Simulation summary

Calculations on a N substitutional complexed with a C interstitial defect in elemental silicon (Si) (spin state with total moment 0 μB for defect charge +1 and 1 μB for defect charge 0) with HSE06 hybrid DFT (remark: such values missed their lab check) yield a Franck–Condon shift dFC in charge state +1, from the geometry of charge state 0 of 0.25 eV, a Huang–Rhys factor S for relaxation in charge state +1 from the geometry of charge state 0 of 9.6, an effective phonon energy ħΩ in charge state +1, along the +1/0 configuration coordinate of 26 meV, a Franck–Condon shift dFC in charge state 0, from the geometry of charge state +1 of 0.16 eV, a Huang–Rhys factor S for relaxation in charge state 0 from the geometry of charge state +1 of 5.6 and an effective phonon energy ħΩ in charge state 0, along the +1/0 configuration coordinate of 29 meV. Calculations on Y at the Hf position complexed with a H interstitial defect in monoclinic hafnium(IV) oxide (space group P2_1/c, No. 14) (μ_tot(q = -1) = 1 μB, μ_tot(q = -2) = 0 μB, q = -1 in a metastable atomic configuration) with r2SCAN meta-GGA (remark: one charge is never the lowest (negative U); the pair isn't bound at some charges; such values missed their lab check) yield a Franck–Condon shift dFC in charge state -1, from the geometry of charge state -2 of 1.49 eV, a Huang–Rhys factor S for relaxation in charge state -1 from the geometry of charge state -2 of 49, an effective phonon energy ħΩ in charge state -1, along the -1/-2 configuration coordinate of 27 meV, a Franck–Condon shift dFC in charge state -2, from the geometry of charge state -1 of 1.96 eV, a Huang–Rhys factor S for relaxation in charge state -2 from the geometry of charge state -1 of 52 and an effective phonon energy ħΩ in charge state -2, along the -1/-2 configuration coordinate of 34 meV. With HISS, we obtain for N at the C position complexed with O at the C position in 4H-carborundum (space group P6_3mc, No. 186) (C(h)–C(h) pair, M = 0 μB (q = +3), M = 1 μB (q = +2)) (remark: the pair isn't bound at some charges; such values missed their lab check) a Franck–Condon shift dFC in charge state +3, from the geometry of charge state +2 of 1.28 eV and a Franck–Condon shift dFC in charge state +2, from the geometry of charge state +3 of 0.60 eV.